DFT results

At the r2SCAN+rVV10 level, CsCuGd2S3Se in Cmcm shows an average partial charge on cesium by Bader partitioning of 0.78 e, an average partial charge on gadolinium by Bader partitioning of 1.89 e, an average partial charge on copper by Bader partitioning of 0.46 e, an average partial charge on selenium by Bader partitioning of -1.33 e and an average partial charge on sulfur by Bader partitioning of -1.23 e.
According to r2SCAN+U, FMn6O11 in C2 has an average partial charge on manganese by Bader partitioning of 2.03 e, an average partial charge on oxygen by Bader partitioning of -1.04 e and an average partial charge on fluorine by Bader partitioning of -0.72 e.
At the r2SCAN level, Ag8Mg3Sr3 in Immm shows an average partial charge on strontium by Bader partitioning of 1.38 e, an average partial charge on magnesium by Bader partitioning of 1.21 e and an average partial charge on silver by Bader partitioning of -0.97 e.
According to r2SCAN, BiF11Pd2 in I4/mcm has an average partial charge on bismuth by Bader partitioning of 2.41 e, an average partial charge on palladium by Bader partitioning of 1.93 e and an average partial charge on fluorine by Bader partitioning of -0.57 e.
At the r2SCAN+rVV10 level, Ag3AuSb4Sr2 in P-4m2 shows an average partial charge on strontium by Bader partitioning of 1.46 e, an average partial charge on silver by Bader partitioning of -0.28 e, an average partial charge on gold by Bader partitioning of -0.66 e and an average partial charge on antimony by Bader partitioning of -0.35 e.
At the r2SCAN+rVV10 level, C36H42O2 in P-1 shows an average partial charge on carbon by Bader partitioning of 0.06 e, an average partial charge on hydrogen by Bader partitioning of 0.01 e and an average partial charge on oxygen by Bader partitioning of -1.17 e.
At the r2SCAN level, Au4CuTi in Pmmm shows an average partial charge on titanium by Bader partitioning of 1.53 e, an average partial charge on copper by Bader partitioning of 0.40 e and an average partial charge on gold by Bader partitioning of -0.48 e.
At the r2SCAN level, Ga6(BO3)5F3 in P63/m shows an average partial charge on gallium by Bader partitioning of 2.09 e, an average partial charge on boron by Bader partitioning of 2.43 e, an average partial charge on oxygen by Bader partitioning of -1.49 e and an average partial charge on fluorine by Bader partitioning of -0.76 e.